DFT results

compound	space group	method	density of states within about 0.2 eV of the Fermi energy [states/eV per atom]	average vF [10⁵ m/s]
HfZrBi	#107	r²SCAN+SOC	0.880	2.728